First-principles data

| Crystal | System | Functional | Remark | Result |
|---|---|---|---|---|
| amorphous Al2O3 with 7.2 OH per nm² | N atom (bonded to 2 C and W; accepting an H bond from O) of intact adsorbed W(NtBu)2(NMe2)2, coverage 0.45 per nm² | r2SCAN+rVV10 | one small patch, and a learned potential made the glass; the surface is metastable, as it has a lower form; at best metastable, as a reacted form is lower | d(N–C) 1.46 Å; d(N–W) 2.02 Å; H···A distance as acceptor A in O–H···A 2.13 Å; vertical distance above the highest heavy atom of the adsorbate-free surface 0.7 Å |
| clean monoclinic ZrO2(-111) surface | N atom (bonded to 2 C and Si, and to Zr of the surface; one of 2 alike) of intact adsorbed SiH(NMe2)3, θ = 0.75 nm⁻² | r2SCAN+rVV10 | - | d(N–C) 1.47 Å; d(N–Si) 2.00 Å; adsorbate–surface N–Zr bond length 2.27 Å; vertical distance above the highest heavy atom of the adsorbate-free surface 1.4 Å |
| Mo(110)-(2×1) with 0.5 ML of O in threefold hollow sites | N atom (bonded to 2 C and Ti; one of 2 alike) of intact adsorbed Ti(NMe2)4, θ = 0.89 nm⁻² | r2SCAN+rVV10 | at best metastable, as a reacted form is lower | d(N–C) 1.45 Å; d(N–Ti) 1.93 Å; vertical distance above the highest heavy atom of the adsorbate-free surface 2.9 Å |
| hydroxylated (-111) surface of monoclinic HfO2 with 2.3 terminal and 2.3 bridging OH groups per nm² | N atom (in C9H23HfN3; bonded to 2 C and Hf, and to Hf of the surface; one of 2 alike) of the adsorbed product of the step O-Hf(NEtMe)3* + O → O-Hf(NEtMe)2(NMeCHMe)* + OH (earlier: Hf(NEtMe)4 binds at O-H and loses NEtMe as HNEtMe), θ = 0.76 nm⁻² | r2SCAN+rVV10 | the product may have lower forms | d(N–C) 1.48 Å; d(N–Hf) 2.17 Å; adsorbate–surface N–Hf bond length 2.37 Å; vertical distance above the highest heavy atom of the adsorbate-free surface 0.6 Å |
| pristine GaAs (110) facet | N atom (bonded to 2 C, and to Ga of the surface) of intact adsorbed Sn(NMe2)4, θ = 0.74 nm⁻² | r2SCAN+rVV10 | partly dissociated, with a bond stretched by over 18% | d(N–C) 1.47 Å; adsorbate–surface N–Ga bond length 2.02 Å; vertical distance above the highest heavy atom of the adsorbate-free surface 1.7 Å |
| bare Rh(111) surface | N atom (in CH3N; bonded to C, and to 3 Rh of the surface) of the adsorbed product of the step NMe2* → NMe* + CH3* (earlier: NMe2 is adsorbed alone), θ = 1.01 nm⁻² | r2SCAN+rVV10 | the product may have lower forms | d(N–C) 1.45 Å; adsorbate–surface N–Rh bond length 1.97 Å; vertical distance above the highest heavy atom of the adsorbate-free surface 1.3 Å |